Calculated properties

We ran r2SCAN on zinc ruthenium oxide (ZnRu2O5) (Cmcm) and found that its atomic volume is 12 Å³/atom. We ran r²SCAN+rVV10 on silver scandium chloride (Ag2ScCl7) (P-1) and found that its atomic volume is 25 Å³/atom.